Simulation summary

r2SCAN+D3(BJ)-ATM run on CdZn₂SSe₂ (Cm, no. 8) finished: mh* (harmonic average over directions) = 0.330 m_0
MS-PBEl run on LaPt2Sn2 (I4/mmm) finished: ΔEf = -0.93 eV per atom
r2SCAN+D4+SOC run on Ba₃SrZnAu (Pmm2, no. 25) finished: ΔEf = -0.25 eV per atom
HSE run on MgLaAg2Al (I-4m2) finished: electronic density of states near the Fermi level (within about 0.2 eV) = 0.610 states/eV per atom
GGA-PBEsol run on K₂PdF₃Br (Amm2, no. 38) finished: frequency of the lowest Γ-point optical mode (negative values denote imaginary frequencies) = 41.57 cm-1
MVS run on NbW (Fd-3m, no. 227), -3% uniaxial strain along [001], other dimensions held finished: calculated E_gap = 0.00 eV
r²SCAN run on Sr₂Y (R-3m, no. 166), on the lattice of Sr2Ca finished: electronic density of states near the Fermi level (within about 0.2 eV) = 2.308 states/eV per atom, average Fermi velocity = 1.739 10⁵ m/s, ħω_p (directional average) = 2.421 eV, basal-plane Drude plasma energy ħω_p = 2.165 eV, ħω_p,c = 2.864 eV, directionally averaged resistivity–mean free path product = 19.35 10⁻¹⁶ Ω m²
GGA-PBEsol run on AgLaPtAu (R3m, no. 160) finished: single-crystal elastic constant C13 = 69.91 GPa, single-crystal elastic constant C33 = 113.5 GPa, single-crystal elastic constant C44 = 29.05 GPa, ħω_p (directional average) = 4.504 eV, basal-plane Drude plasma energy ħω_p = 5.060 eV, ħω_p,c = 3.108 eV
GGA-PBEsol run on SrPtGe₃ (Fmm2, no. 42) finished: volume = 20.2 Å³ per atom
GGA-PBEsol run on SrHg₂ (Cmmm, no. 65) (remark: doubtful: the cell's symmetry or starting geometry may have kept it from a lower structure) finished: electronic density of states near the Fermi level (within about 0.4 eV) = 0.596 states/eV per atom, highest zone-center phonon frequency of the computed cell = 132.7 cm-1
PET-MAD-S 1.6 (machine-learned potential) run on Mg4InNbO8 (F-43m) finished: polycrystalline P-wave velocity = 7.000 km s⁻¹, S-wave velocity of the polycrystalline material = 3.774 km s⁻¹, θD from the mean sound velocity = 557.2 K
SCAN run on YAsO3 (R3m) finished: calculated E_gap = 4.58 eV
HSE run on Zr₂NbCo₂ (Immm, no. 71) finished: ΔEf = 0.02 eV per atom
GGA-PBEsol run on Sr₃As₂P (P-62m, no. 189) finished: ΔEf = -1.09 eV per atom
vdW-DF2 run on ordered MgSe₀.₅Te₀.₅ (P4/mmm, no. 123) finished: ΔEf = -1.08 eV per atom
HISS+SOC run on ordered Si₀.₇₅Ge₀.₂₅S₂ (I-42m, no. 121) finished: calculated E_gap = 2.89 eV